GaN (space group P63/mmc) / HSE06@PBE / computed smallest direct gap 2.826 eV [measured: GaN (wurtzite, P63mc): band gap = 3.42 eV]